DFT results

[r2SCAN] tetragonal FrCs2NbO4 (I-42m, #121) (remark: doubtful): hole mass (harmonic mean over directions) = 4.039 m_e
[r2SCAN] tetragonal Cu2AgInTiSe4 (P-42m, #111): hole mass (harmonic mean over directions) = 1.224 m_e
[rSCAN] trigonal Ge2Bi2Se5 (P-3m1, #164): hole mass (harmonic mean over directions) = 0.240 m_e
[BLYP] trigonal Ba2SeH2 (P-3m1, #164): hole mass (harmonic mean over directions) = 0.695 m_e, shear modulus (Hill average) = 18.60 GPa, Young's modulus (Hill average) = 46.08 GPa, elastic constant C11 = 50.76 GPa, elastic constant C12 = 14.93 GPa
[vdW-DF] orthorhombic tin monoxide (Pca21, #29): hole mass (harmonic mean over directions) = 1.161 m_e
[r2SCAN] monoclinic In3Al2PSb4 (Cm, #8): hole mass (harmonic mean over directions) = 0.120 m_e
[optB88-vdW] orthorhombic Tl2PdClBr3 (Amm2, #38): hole mass (harmonic mean over directions) = 0.618 m_e
[PBEsol] orthorhombic Ca3MgS2O2 (Cmmm, #65): hole mass (harmonic mean over directions) = 0.686 m_e, shear modulus (Hill average) = 51.11 GPa, Young's modulus (Hill average) = 125.2 GPa, highest zone-centre vibration of the computed cell = 484.9 cm⁻¹, Poisson's ratio (Hill average) = 0.225, longitudinal speed of sound in a polycrystal = 7.122 km/s